reaction MoH2Cp2* + H* → MoHCp2* + H2* on Mo(110) precovered with 4.6 H per nm², 1.75 nm² cell
functional: rev-vdW-DF2
remark: this method missed its lab check on clean surfaces' barriers; only an estimate, as no saddle converged; the clean surface's value is doubtful; the clean surface's cell may differ in width
transition-state energy relative to that on the clean surface, both referenced to the gas phase: -0.86 eV